Calculated properties

| compound | space group | method | result |
|---|---|---|---|
| RbCeAuSe3 | Cmcm | r2SCAN+rVV10 | avg. Bader vol. (Rb) 27.2 Å3; avg. Bader vol. (Ce) 19.1 Å3; avg. Bader vol. (Au) 24.1 Å3; avg. Bader vol. (Se) 32.9 Å3 |
| ordered BaIn0.5Ga1.5Ge2 | P-4m2 | r²SCAN | avg. Bader vol. (Ba) 26.6 Å3; avg. Bader vol. (In) 24.0 Å3; avg. Bader vol. (Ga) 20.1 Å3; avg. Bader vol. (Ge) 25.7 Å3 |
| La2Pt4AgGa3 | P-4m2 | r²SCAN | avg. Bader vol. (La) 20.9 Å3; avg. Bader vol. (Pt) 23.5 Å3; avg. Bader vol. (Ag) 18.6 Å3; avg. Bader vol. (Ga) 14.4 Å3 |
| Sc6As5S | C2/m | r²SCAN | avg. Bader vol. (Sc) 11.0 Å3; avg. Bader vol. (As) 29.6 Å3; avg. Bader vol. (S) 26.5 Å3 |
| BaPd4Si4 | I4/m | r²SCAN | avg. Bader vol. (Ba) 26.5 Å3; avg. Bader vol. (Pd) 21.0 Å3; avg. Bader vol. (Si) 13.6 Å3 |
| Ca6NiSb2 | P-62m | r2SCAN+rVV10 | avg. Bader vol. (Ca) 17.0 Å3; avg. Bader vol. (Ni) 54.3 Å3; avg. Bader vol. (Sb) 54.0 Å3 |
| Ba2CuSnS5 | Cmc21 | r2SCAN+rVV10 | avg. Bader vol. (Ba) 25.7 Å3; avg. Bader vol. (Cu) 13.8 Å3; avg. Bader vol. (Sn) 15.4 Å3; avg. Bader vol. (S) 28.9 Å3 |
| La5PtAu2 | Pbam | r²SCAN | avg. Bader vol. (La) 25.9 Å3; avg. Bader vol. (Pt) 35.3 Å3; avg. Bader vol. (Au) 36.8 Å3 |
| YCu8Al4 | I4/mmm | r²SCAN | avg. Bader vol. (Y) 14.7 Å3; avg. Bader vol. (Cu) 16.3 Å3; avg. Bader vol. (Al) 9.0 Å3 |
| Sc2MgIn2 | P4/mbm | r²SCAN | avg. Bader vol. (Sc) 14.2 Å3; avg. Bader vol. (Mg) 10.5 Å3; avg. Bader vol. (In) 39.2 Å3 |
| Ba2Pd4InBi3 | P-4m2 | r2SCAN+rVV10 | avg. Bader vol. (Ba) 26.9 Å3; avg. Bader vol. (Pd) 23.5 Å3; avg. Bader vol. (In) 23.1 Å3; avg. Bader vol. (Bi) 28.1 Å3 |
| Y5PtBi2 | Pnma | r2SCAN+rVV10 | avg. Bader vol. (Y) 19.2 Å3; avg. Bader vol. (Pt) 41.1 Å3; avg. Bader vol. (Bi) 43.5 Å3 |
| CoSn2 | C2/m | r²SCAN | avg. Bader vol. (Co) 13.9 Å3; avg. Bader vol. (Sn) 23.6 Å3 |
| Sr2Al2Ge3 | C2/m | r²SCAN | avg. Bader vol. (Sr) 20.2 Å3; avg. Bader vol. (Al) 10.7 Å3; avg. Bader vol. (Ge) 37.9 Å3 |
| K3TiOF5 | Cm | r²SCAN | avg. Bader vol. (K) 19.7 Å3; avg. Bader vol. (Ti) 6.8 Å3; avg. Bader vol. (O) 18.4 Å3; avg. Bader vol. (F) 16.1 Å3 |
| Cu2MgSnSe4 | P-42m | r²SCAN | avg. Bader vol. (Cu) 15.6 Å3; avg. Bader vol. (Mg) 6.8 Å3; avg. Bader vol. (Sn) 22.2 Å3; avg. Bader vol. (Se) 32.9 Å3 |
| Ba5Sm8Mn4O21 | I4/m | r2SCAN+U | avg. Bader vol. (Ba) 24.1 Å3; avg. Bader vol. (Sm) 15.0 Å3; avg. Bader vol. (Mn) 10.4 Å3; avg. Bader vol. (O) 14.3 Å3 |
| Rb3Mg2PaSe6 | C2/m | r2SCAN+rVV10 | avg. Bader vol. (Rb) 27.6 Å3; avg. Bader vol. (Mg) 6.4 Å3; avg. Bader vol. (Pa) 19.9 Å3; avg. Bader vol. (Se) 37.5 Å3 |
| Ti3Mo2Pd | P4/mmm | r²SCAN | avg. Bader vol. (Ti) 10.4 Å3; avg. Bader vol. (Mo) 20.8 Å3; avg. Bader vol. (Pd) 21.2 Å3 |
| RbLiZn2O3 | P42/mnm | r²SCAN | avg. Bader vol. (Rb) 22.1 Å3; avg. Bader vol. (Li) 2.7 Å3; avg. Bader vol. (Zn) 10.8 Å3; avg. Bader vol. (O) 14.8 Å3 |
| Sc4HfN4 | I4/m | r²SCAN | avg. Bader vol. (Sc) 9.7 Å3; avg. Bader vol. (Hf) 20.1 Å3; avg. Bader vol. (N) 14.1 Å3 |
| Ca2Pd12Si7 | P-3 | r²SCAN | avg. Bader vol. (Ca) 12.8 Å3; avg. Bader vol. (Pd) 17.6 Å3; avg. Bader vol. (Si) 13.0 Å3 |
| Rb2MnCl4 | I4/mmm | r2SCAN+U+rVV10 | avg. Bader vol. (Rb) 28.3 Å3; avg. Bader vol. (Mn) 10.9 Å3; avg. Bader vol. (Cl) 32.4 Å3 |
| C17H12O5 | P-1 | r2SCAN+rVV10 | avg. Bader vol. (C) 9.4 Å3; avg. Bader vol. (H) 6.1 Å3; avg. Bader vol. (O) 15.8 Å3 |